DFT results

r2SCAN on r2SCAN+rVV10 geometries gives a C atom (in C2H6N; bonded to 3 H and N; one of 2 alike) of reacted Mo(NMe2)4 (split into C6H18MoN3 (on O) and C2H6N (on Si)) on dehydrated amorphous SiO2 surface exposing strained silicon atoms and bearing 1.4 free OH groups per square nanometer (surface coverage 0.69 nm⁻²) (remark: one small patch, and a learned potential made the glass; the surface is metastable, as it has a lower form; other products may be lower) a ground-state QTAIM charge of C of 0.35 e, a Bader charge of C with the core hole (hole charge included) of -0.75 e, an adsorbate Bader electron gain in the core-hole state (overstates charge transfer) of 0.10 and a range of initial-state C 1s core-level shifts among like atoms (max − min) of 0.29 eV.